Computed values

| Compound | Symmetry | Method | Volume-normalised absorption cross-section of a small spherical particle in water over 400–700 nm [μm²/μm³] | Volume-normalised absorption cross-section of a small spherical particle in water over 700–1350 nm [μm²/μm³] |
|---|---|---|---|---|
| Ca2Au3 | Immm | r2SCAN | 30 | 9.0 |
| ThNiIn | P-62m | r2SCAN | 13 | 4.0 |